Calculated properties

| formula | system | method | remark | ΣI_IR of their stretches (before the step, E ∥ surface normal) [km/mol] |
|---|---|---|---|---|
| α-cristobalite SiO2(101) slab bearing 4.9 single silanols (≡Si-OH) per square nanometer of surface | those unreacted O-H bonds that were held in place (3 per cell) around the step O-SiMe3* + ZrCl4 → O-ZrCl3* + SiMe3Cl (earlier: SiMe3(NMe2) binds at O-H and loses NMe2 as HNMe2), 1.6 nm² surface cell | finite-field PBEsol | not checked against measurements; each bond is taken as a local mode | 24 |